Calculated properties

Compound, Space group, System, Method, "avg. 1NN radial relaxation around the defect (+ outward, − inward) [angstrom]", Maximum change in position of a host atom [angstrom]
monoclinic InGaAl6N8, No. 6, "V_N⁰ (site 4 of 8), 32 atoms per supercell", DFT-PBEsol, -0.013, 0.399
B20 RuSi, -, "Ru_Si⁰, 32 atoms per supercell", DFT-PBE, -0.006, 0.281
trigonal Zn3In2S6, No. 156, "V_Zn⁰ (site 3 of 3), 33 atoms per supercell", r2SCAN+D3(BJ), -0.076, 0.264
Ga2AlAs3, P3m1, "neutral Al-on-As antisite (next to 4 Ga), 24-atom cell", DFT-PBEsol, 0.045, 0.071
trigonal SnGeSi, No. 156, "V_Ge⁰ (next to 4 Si), 24 atoms per supercell", DFT-r2SCAN, -0.624, 2.184
SiGe7, Pmm2, "neutral Ge vacancy (site 5 of 5), 32-atom cell", DFT-PBE, -0.187, 0.325
hexagonal Ge3Si3N8, No. 174, "V_Si⁰, 28 atoms per supercell", DFT-r2SCAN, 0.132, 0.266
Ga6PAs3Sb2, P1, "neutral Ga vacancy (next to 1 As, 2 P and 1 Sb), 24-atom cell", DFT-PBE, -0.164, 0.504
monoclinic Si4GeC3, No. 8, "V_Si⁰ (site 1 of 4), 32 atoms per supercell", DFT-PBE, 0.017, 1.727
tetragonal ZrTiO4, No. 119, "Ti_Zr⁰, biaxial ε∥ = +1.6% on (001), 30 atoms/cell", DFT-PBE, -0.107, 0.127
monoclinic AgCu3Ni2Sn2, No. 6, "V_Sn⁰ (site 2 of 2), 32 atoms per supercell", DFT-PBEsol, -0.277, 2.466
InAs, -, "V_As⁰, 32 atoms per supercell", DFT-PBE, -0.241, 0.241